DFT results

crystal, system, method, remark, nuclear quadrupole coupling constant C_Q of ¹⁷O [MHz]
a-InGaZnO4 (cooling rate 3 K/ps), "O atom (bonded to 2 Ga and 1 Zn; to 2 Ga and 2 Zn without the defect; 3.65 Å from the defect) at an O vacancy holding two H (charge +2; as one H on metal and a hydroxyl; the missing O was bonded to 3 Ga; nearest metals Ga at 1.6 Å, Ga at 2.1 Å, Ga at 2.7 Å, Ga at 2.9 Å and In at 3.4 Å)", LAK on r²SCAN geometries, such values missed their lab check; a learned potential made the glass; includes a lasting rearrangement of the glass, 5.60